Formula; Space group; Case; experiment; Theory; Result
hexagonal scandium fluoride (ScF3); P6_3/mmc; -; ScF3 (Pm-3m): density = 2.53 g/cm³ (293 K), cohesive energy = 5.86 eV per atom (heats of formation); r²SCAN+rVV10; "crystallographic density D_x 2.79 g/cc; formation energy ΔE_cp relative to the most competing phases 303 meV atom⁻¹; cohesive energy 5.70 eV atom⁻¹"
trigonal Ti4Ta5Ru9 intermetallic; P-3m1; -; -; DFT-PBE; "crystallographic density D_x 12.02 g/cc; formation energy ΔE_cp relative to the most competing phases 5 meV atom⁻¹; cohesive energy 7.32 eV atom⁻¹; DOS(E_F) 1.05 per eV per atom"
orthorhombic cobalt hafnium silicide (Co2HfSi); Pnma; -; -; r²SCAN+rVV10; "crystallographic density D_x 10.27 g/cc; formation energy ΔE_cp relative to the most competing phases 113 meV atom⁻¹; cohesive energy 5.92 eV atom⁻¹; DOS(E_F) 0.65 per eV per atom"
rhombohedral BaCaFeRuO6; R3; -; -; DFT (r2SCAN); "crystallographic density D_x 5.85 g/cc; formation energy ΔE_cp relative to the most competing phases 49 meV atom⁻¹; cohesive energy 5.38 eV atom⁻¹"
WAsTe; R-3m; -; -; r²SCAN+rVV10; "crystallographic density D_x 9.57 g/cc; formation energy ΔE_cp relative to the most competing phases 54 meV atom⁻¹; cohesive energy 4.70 eV atom⁻¹"
tetragonal KMoOF2; P4/mmm; -; -; DFT (r2SCAN); "crystallographic density D_x 4.40 g/cc; formation energy ΔE_cp relative to the most competing phases 235 meV atom⁻¹; cohesive energy 4.54 eV atom⁻¹"
orthorhombic cesium chromium fluoride (CsCr2F5); Cmmm; -; -; r²SCAN+U; crystallographic density D_x 4.43 g/cc
orthorhombic lithium beryllium iron oxide (LiBe2FeO4); I2_12_12_1; -; -; r²SCAN+U; "crystallographic density D_x 3.35 g/cc; formation energy ΔE_cp relative to the most competing phases 139 meV atom⁻¹"
tetragonal LaPt2Ge2; -; -; -; DFT (r2SCAN); "crystallographic density D_x 11.50 g/cc; formation energy ΔE_cp relative to the most competing phases 12 meV atom⁻¹; cohesive energy 5.64 eV atom⁻¹; DOS(E_F) 0.53 per eV per atom"
Rb3LuCl6; P21/c; -; -; r²SCAN+rVV10; "crystallographic density D_x 3.30 g/cc; cohesive energy 3.98 eV atom⁻¹"
rhombohedral Ti2B2N; R-3m; non-spin-polarized; -; DFT-PBE; "crystallographic density D_x 4.86 g/cc; cohesive energy 6.97 eV atom⁻¹; DOS(E_F) 0.21 per eV per atom"
tetragonal Ti2V3Ir2Al intermetallic; P-4m2; -; -; DFT-PBE; "crystallographic density D_x 9.46 g/cc; formation energy ΔE_cp relative to the most competing phases 57 meV atom⁻¹; cohesive energy 6.13 eV atom⁻¹"